Within r2SCAN meta-GGA, Ca₄Ga₂Sn₅ in No. 10 is found to have a plasma frequency of 4.70 eV, a rms Fermi velocity of 7.58 ×10⁵ m/s, a resistivity times mean free path of 18.2 ×10⁻¹⁶ Ω m², a lowest plasma frequency of 2.90 eV, a highest plasma frequency of 6.52 eV and a resistivity times mean free path along best axis of 11.0 ×10⁻¹⁶ Ω m².